Q: What does RPBE//rev-vdW-DF2 give for the Rh(acac)(CO)₂ adsorbate on rhodium (211) with an O precoverage of 7.9 per nm² (1.78 nm² cell, acac: acetylacetonate) (remark: the same calculation in rev-vdW-DF2 missed its lab check on clean surfaces; the surface itself rearranges; an adsorbed state may be short-lived; it binds differently on the clean surface)?
A: The change in E_ads with respect to the pristine surface (positive = less strongly bound) is 2.00 eV.

Q: What does PBEsol give for the band of the O-H stretch of hydrogen-bonded OH bonded to two Hf (the higher in wavenumber of 2 such; one mode per cell) at the reacting site before the step O-H* + O-HfCl3* → (O)2HfCl2* + HCl (earlier: HfCl4 binds at O-H and loses Cl as HCl; one surface proton had also moved) on hydroxylated m-HfO₂(001) with 7.6 bridging OH/nm² (computational cell 1.1 nm² in area)?
A: The average length of the stretching bonds is 0.989 Å.

Task: estimate the r2SCAN result for an O atom (bonded to 1 In and 2 Ga; 3.86 Å from the defect) at interstitial H (charge +1; as a hydroxyl; nearest metals Zn at 2.3 Å, Zn at 2.4 Å, Ga at 2.4 Å, Ga at 2.5 Å and In at 3.0 Å) in amorphous oxide with a metal composition of In:Ga:Zn = 2:3:1 (remark: not checked against measurements; a learned potential made the glass; without the cell's charged background, about 0.2 eV higher per unit of positive charge; with the core hole its sign may differ).
Answer: O 1s binding energy shift without final-state effects, relative to the O average in the defect-free film -0.07 eV and O 1s BE shift (initial state only, same atom, defective minus pristine) -0.35 eV

Task: estimate the TASK result for a V_As–2H complex near the Al₂O₃/Ga-terminated GaAs(001) interface (1.7 Å beneath interface 1 in GaAs, upper cation-terminated (001) GaAs–Al₂O₃ interface) (remark: one site in one model; shallow levels aren't counted; includes a wider rearrangement of the stack).
Answer: stable charge state at the VBM of GaAs 1 e and q(E_F = E_CBM), GaAs -1 e

Task: estimate the B3LYP-D4/C-PCM with no outer waters result for aqueous [Mg(C6H4O2)(OH)(H2O)2]⁻ (trigonal bipyramidal, singlet, ligand bound by 2 phenolic O; ligand, in any protonation state: catecholate).
Answer: maximum harmonic frequency ω_max 3843 1/cm

Task: estimate the DD-r²SCAN result for the V_Ga–N_As complex in GaAs (minimum-energy configuration at every charge state).
Answer: Ω_rel for q = -3 with E_F at the valence-band maximum -31.0 Å^3, relaxation volume of the defect with charge -3, electron chemical potential at the CBM -85.5 Å^3, ∂E^f/∂ε_biax, (001) plane, tensile ε > 0, q = -3, E_F = VBM 166 meV/%, strain derivative of the defect formation energy for uniaxial stress along [110] (tensile strain positive), charge state -3, E_F at the VBM, minimum over defect orientations 55 meV/% and maximum strain derivative of the defect formation energy over orientations, uniaxial tension along [110], charge state -3, Fermi level at the VBM 108 meV/%

Task: estimate the rev-vdW-DF2 result for CH₃* → CH₂* + H* on NiSi(111), Ni/Si termination, 5.2 CH₃ per nm² precoverage (slab area 1.16 × 10⁻¹⁴ cm² per cell) (remark: not checked against measurements; the layer rearranges into a higher form than its reference, and a lower one may exist).
Answer: reaction energy E_rxn, non-interacting separate adsorbates 0.37 eV

Task: estimate the RPBE on rescaled rev-vdW-DF2 geometries result for one scandium atom incorporated substitutionally on the silicon sublattice of TiSi₂ (C54 phase) 4.6 Å below the Si/Ti-terminated (131) surface (shortest axis a, longest axis c) (remark: the same calculation in rev-vdW-DF2 missed its lab check on pure metals).
Answer: E_f(Sc_Si) with respect to solid Sc and Si 1.09 eV

Q: What does r2SCAN give for interstitial Pd in alpha-quartz GeO2 (P3121)?
A: The Bader charge on Pd for defect charge state q = +3 is 1.33 e, the Bader charge on Pd for defect charge state q = +1 is 0.61 e, the Bader charge on Pd for defect charge state q = 0 is 0.16 e, the Bader charge on Pd for defect charge state q = -1 is 0.29 e and the Bader charge on Pd for defect charge state q = -2 is -0.03 e.

Q: What does RPBE give for N diffusion along the coincidence interface of Ir(111) with N-terminated wurtzite AlN(000-1) (matched at 4:3 surface cells, rotated by 30°, AlN strained by 1% and 1%) (remark: the same calculation in r2SCAN missed its lab check; an idealized interface)?
A: The segregation energy from the energetically most favorable site in bulk iridium (negative if exothermic) is -1.62 eV.

Q: What does HSE06 on r²SCAN geometries give for As_Al substitutional defect at a 90° Shockley partial with Al core in AlAs (F-43m, No. 216) (Burgers vector 1/6⟨112⟩, line along ⟨110⟩, glide plane (111), core structure: glide set, with the double-period reconstruction, one defect per 16.1 Å of line) (remark: the same calculation in r2SCAN missed its lab check in Si; includes the potential of a charged line, which depends on the cell)?
A: The E_b to the dislocation (E_b > 0 attractive), E_F at midgap, q_core = +2, q_bulk = +1 is 2.10 eV, the E_b to the dislocation (q = +2, E_b > 0 attractive) is 2.45 eV and the E_b to the dislocation (q = +1, E_b > 0 attractive) is 1.93 eV.

Task: estimate the PW6B95-D3(BJ)//ωB97X-D3(BJ) result for the entrance-channel complex of the gas-phase Ta(CH₃O)₃(NH₂)₂ + NH₃ → Ta(CH₃O)₂(NH₂)₃ + CH₃OH protolysis (spin singlet) (remark: not checked against measurements).
Answer: ΔH(298 K) relative to separated reactants -34.5 kJ/mol